First-principles data

A (001) slab of bcc iron (No. 229) (5.7 Å thin film) was studied in GGA-PBE, where its mean nearest-neighbour distance equals 2.436 angstrom, its film thickness t from the outermost nuclear positions equals 4.280 angstrom and its minimum atomic pair distance r_min equals 2.436 angstrom. Within GGA-PBEsol, a (110) slab of ordered Cd₀.₅Zn₀.₅Te (No. 122) (8.9 Å thin film) is found to have a mean nearest-neighbour distance of 2.635 angstrom, a film thickness t from the outermost nuclear positions of 7.299 angstrom and a minimum atomic pair distance r_min of 2.570 angstrom. The (010) surface of Zn2SSe (Pmc21) (20.5 Å film) was studied in GGA-PBE, where its mean nearest-neighbour distance equals 2.382 angstrom, its film thickness t from the outermost nuclear positions equals 18.63 angstrom and its minimum atomic pair distance r_min equals 2.339 angstrom. Within rev-vdW-DF2, a sheet of boron nitride (BN) (No. 42) (number of layers: 4) is found to have a mean nearest-neighbour distance of 1.450 angstrom, a distance between the outermost atomic planes of 9.964 angstrom and an average spacing between adjacent layers of 3.321 angstrom. Within GGA-PBEsol, the (010) surface of Nb2AsP (Imm2) (8.5 Å film) is found to have a mean nearest-neighbour distance of 2.506 angstrom, a film thickness t from the outermost nuclear positions of 7.021 angstrom and a minimum atomic pair distance r_min of 2.450 angstrom. The (100) surface of TiPd2Ag (Pmmn) (4.6 Å film) was studied in GGA-PBE, where its mean nearest-neighbour distance equals 2.534 angstrom, its film thickness t from the outermost nuclear positions equals 2.743 angstrom and its minimum atomic pair distance r_min equals 2.438 angstrom. The (010) surface of Ga2AlAs3 (Imm2) (12.1 Å film) was studied in r²SCAN, where its mean nearest-neighbour distance equals 2.435 angstrom, its film thickness t from the outermost nuclear positions equals 10.47 angstrom and its minimum atomic pair distance r_min equals 2.420 angstrom. Within GGA-PBE, the (100) surface of TaNbP2 (Imm2) (5.0 Å film) is found to have a mean nearest-neighbour distance of 2.458 angstrom, a film thickness t from the outermost nuclear positions of 3.354 angstrom and a minimum atomic pair distance r_min of 2.370 angstrom. A (110) film of ZnSe (about 8 Å thick, with S for the outermost Se) was studied in GGA-PBEsol, where its mean nearest-neighbour distance equals 2.315 angstrom, its distance between the outermost atomic planes equals 5.977 angstrom and its nearest-neighbor distance between a substituted site and the rest of the film equals 2.284 angstrom. A (100) slab of rutile tungsten dioxide (No. 136) (7.5 Å thin film) was studied in GGA-PBE, where its mean nearest-neighbour distance equals 1.954 angstrom, its film thickness t from the outermost nuclear positions equals 7.630 angstrom and its minimum atomic pair distance r_min equals 1.904 angstrom. A (010) slab of Cd₂ZnSTe₂ (No. 44) (4.3 Å thin film) was studied in LDA, where its mean nearest-neighbour distance equals 2.503 angstrom, its film thickness t from the outermost nuclear positions equals 3.989 angstrom and its minimum atomic pair distance r_min equals 2.338 angstrom. A (001) slab of MnAu₂ (No. 139) (17.4 Å thin film) was studied in GGA-PBEsol, where its mean nearest-neighbour distance equals 2.746 angstrom, its film thickness t from the outermost nuclear positions equals 15.87 angstrom and its minimum atomic pair distance r_min equals 2.738 angstrom.